DFT results

According to PBEsol, TaMoCO in P3m1 has an average volume per atom of 10.7 Å3/atom. According to AM05, Ba2CuO2Cl in R-3m (under uniaxial strain of +1.5% in the [0001] direction) has a calculated min. direct gap of 2.537 eV. At the PET-OMAD-S (machine-learned potential) level, B3N2P in I-4m2 shows a bulk elastic modulus of 260 GPa. At the PBEsol level, Mo3Ni in Pm-3m (remark: without LO-TO splitting) shows a top zone-centre optical mode of 268 cm⁻¹. According to PET-OMat-S (machine-learned potential), CdZn2S2Se in I-4m2 has an average lattice thermal conductivity at 300 K of 11.80 W/(m·K), a κph(300 K) perpendicular to the c axis of 12.70 W/(m·K) and a κl,avg (300 K, no isotope scattering) of 12.27 W/(m·K). According to r2SCANh, ordered ZnS0.5Se0.5 in P-4m2 (-3% biaxial strain parallel to (001), zero out-of-plane strain) has a calculated min. direct gap of 3.103 eV. At the r2SCAN+D3(BJ) level, ordered Ga0.5Al0.5N in P3m1 (+2.4% biaxial strain parallel to (0001), zero out-of-plane strain) shows a calculated bandgap energy of 3.11 eV. At the PBEsol level, AlB2-type LuB2 in P6/mmm (remark: doubtful) shows an ab-plane electron-phonon resistivity at 300 K of 9.192 uOhm cm, a ρc (phonon-limited, 300 K) of 10.36 uOhm cm and a λep of 0.358. According to PET-MAD-S 1.6 (machine-learned potential), ordered Ta0.5Nb0.5C in P4/mmm has a polycrystalline shear modulus in the Voigt-Reuss-Hill approximation of 134.1 GPa, a Young's modulus (Voigt–Reuss–Hill average) of 337.9 GPa, an elastic stiffness c11 of 401.9 GPa, an elastic stiffness c12 of 231.9 GPa, an elastic stiffness c13 of 67.75 GPa and an elastic stiffness c33 of 574.8 GPa. At the LDA level, YTaSe4 in P2/c shows a formation energy per atom of -1.12 eV atom⁻¹. At the PBE level, wurtzite AlN in P63mc shows a lowest optical-branch frequency at the BZ center (negative for an imaginary mode) of 237.0 cm⁻¹. As measured, unstrained BP (F-43m) has a band gap of 2.1 eV (indirect). At the PBE0 level, zinc-blende BP in F-43m (ε_biax = -1.5% in the (111) plane) shows a calculated bandgap energy of 2.82 eV.